Calculated properties

[rev-vdW-DF2] C [Fd-3m], +1.2% uniaxial strain along [111]: energy relative to the unstrained structure = 2.913 meV atom⁻¹, longitudinal stress in uniaxial tension (+) or compression (−) = 13.44 GPa
[r²SCAN+SOC] tetragonal PbS2 [I4/mcm], ε_[100] = +2.4%, uniaxial: energy relative to the unstrained structure = 1.378 meV atom⁻¹, longitudinal stress in uniaxial tension (+) or compression (−) = 0.782 GPa
[PBEsol+D3] orthorhombic Cu2AgPS4 [Pmn2_1], +0.8% equibiaxial strain in (001): energy relative to the unstrained structure = 1.081 meV atom⁻¹, average of the two in-plane principal stresses (tension taken as positive) = 1.231 GPa
[GGA-PBEsol] Ag2Au2SnPbO4 [C2], -1% biaxial strain in the (001) plane: energy relative to the unstrained structure = 0.713 meV atom⁻¹, average of the two in-plane principal stresses (tension taken as positive) = -0.689 GPa
[SevenNet-0+D3(BJ) (machine-learned potential)] trigonal Bi2In2Se5 [P-3m1], -3% equibiaxial strain in (0001): energy relative to the unstrained structure = 8.231 meV atom⁻¹, average of the two in-plane principal stresses (tension taken as positive) = -1.616 GPa
[SevenNet-l3i5 (machine-learned potential)] Y2BiO2 [I4/mmm], +2.4% biaxial strain in the (100) plane, other dimensions held: energy relative to the unstrained structure = 11.07 meV atom⁻¹, average of the two in-plane principal stresses (tension taken as positive) = 3.422 GPa
[PBEsol+D3(BJ)] K2HgSnSe4 [I-42m], +1.5% biaxial strain in the (001) plane: energy relative to the unstrained structure = 1.867 meV atom⁻¹, average of the two in-plane principal stresses (tension taken as positive) = 0.850 GPa
[GFN1-xTB (tight binding)] Ga2PAs [P3m1], +1% biaxial strain in the (0001) plane: energy relative to the unstrained structure = 2.029 meV atom⁻¹, average of the two in-plane principal stresses (tension taken as positive) = 1.381 GPa
[AM05] La2Zn2AsSbO2 [P4mm], +2.4% biaxial strain in the (001) plane: energy relative to the unstrained structure = 9.472 meV atom⁻¹, average of the two in-plane principal stresses (tension taken as positive) = 3.202 GPa
[GGA-PBEsol] rhombohedral ZnK2GeCl6 [R3], +3% (10-10) biaxial strain, out-of-plane dimension fixed: energy relative to the unstrained structure = 2.342 meV atom⁻¹, average of the two in-plane principal stresses (tension taken as positive) = 0.401 GPa
[GGA-PBEsol] zinc-blende CdTe [F-43m], +2% uniaxial strain along [001]: energy relative to the unstrained structure = 0.955 meV atom⁻¹, longitudinal stress in uniaxial tension (+) or compression (−) = 0.505 GPa
[MACE-MPA-0 (machine-learned potential)] monoclinic ZnSr2O2Br2 [C2/m], +0.5% equibiaxial strain in (100): energy relative to the unstrained structure = 0.225 meV atom⁻¹, average of the two in-plane principal stresses (tension taken as positive) = 0.318 GPa
[PET-OMat-S (machine-learned potential)] CdB2PbO6 [R-3], +1.2% biaxial strain in the (10-10) plane: energy relative to the unstrained structure = 1.789 meV atom⁻¹, average of the two in-plane principal stresses (tension taken as positive) = 1.969 GPa
[r²SCAN] orthorhombic MoV2O8 [Cmm2], ε_[001] = +1%, uniaxial: energy relative to the unstrained structure = 0.140 meV atom⁻¹, longitudinal stress in uniaxial tension (+) or compression (−) = 0.332 GPa
[GGA-PBEsol] alpha-rhombohedral B, +2.25% [11-20] uniaxial strain, lateral dimensions fixed: energy relative to the unstrained structure = 4.910 meV atom⁻¹, longitudinal stress in uniaxial tension (+) or compression (−) = 9.373 GPa
[GGA-PBEsol] Hg2Zn3SSe4 [R3m], +1.2% biaxial strain in the (11-20) plane: energy relative to the unstrained structure = 2.200 meV atom⁻¹, average of the two in-plane principal stresses (tension taken as positive) = 1.213 GPa